First-principles data

LaSnSbO₆ in P312, temperature: 300, mass of: Sn, mass: 47.9 by Boltzmann equation in r²SCAN, with Sn's mass set to 47.9 -> relative coherence contribution to the lattice thermal conductivity at 300 K (BTE, r2SCAN, one element's mass changed) 2.11 %, Γ_4ph/Γ_total of heat-carrying phonons at 300 K (r2SCAN, BTE, mass of one element changed) 4.0 %, Λ50 at 300 K (phonon BTE, r2SCAN, mass of one element changed) 31.9 nm, lattice thermal conductivity along the a axis at 300 K from the Boltzmann transport equation in r2SCAN with the atomic mass of one element changed 9.06 W/m·K, b-axis lattice thermal conductivity at 300 K (BTE, r2SCAN) with the atomic mass of one element changed 9.06 W/m·K, κL along c at 300 K (r2SCAN BTE, mass of one atomic species changed) 6.46 W/m·K
SiSe (silicon monoselenide) in Cmc2₁ by r²SCAN+rVV10 -> crystal density 3.64 g cm⁻³, energy above the convex hull of competing phases 47 meV/atom, energy of cohesion 4.09 eV/atom
Y₄In₄O₁₁ in P1 by r2SCAN meta-GGA -> clamped-ion permittivity ε∞ computed with the r2SCAN functional 5.17
YThCo₄B₄ in P4/mmm by r2SCAN meta-GGA -> rigidity modulus 114 GPa, Young's modulus of elasticity 279 GPa
tetragonal tungsten bronze Sr₃Nb₅O₁₅ by r2SCAN meta-GGA -> crystal density 5.24 g cm⁻³, energy above the convex hull of competing phases 31 meV/atom, energy of cohesion 6.58 eV/atom, N(EF) 0.11 per eV per atom
YZr₃N₄ in Cmmm, spin-orbit: if heavy by anisotropic Eliashberg theory in r²SCAN -> superconducting transition temperature from anisotropic Eliashberg theory in r2SCAN, including any correction for spin-orbit coupling 7.8 K
orthorhombic MnCoSi by Meep, on r²SCAN -> image contrast of the mask's dense lines 96.7 %, mask-induced best-focus difference between two pitches 6.0 nm
MgPt₂ in Fd-3m, (311) slab by r2SCAN meta-GGA -> specific surface energy 1.3 J/m2